First-principles data

Y-doped Ta at 400 K; DFT-r2SCAN; free energy of segregation to grain boundaries -1.379 eV; segregation energy at the deepest site -1.564 eV; volume added per dissolved atom 8.471 Å³